DFT results

r²SCAN run on hexagonal Al₃CuIrNiZr₃ (P6̄, no. 174) finished: electrons per atom (filled shells, Zr 4d) = 3.1, band centre from the Fermi level (filled shells, Zr 4d) = -2.46 eV, electrons per atom (filled shells, Ni 3d) = 8.9, band centre from the Fermi level (filled shells, Ni 3d) = -2.34 eV, electrons per atom (filled shells, Ir 5d) = 7.9, band centre from the Fermi level (filled shells, Ir 5d) = -3.47 eV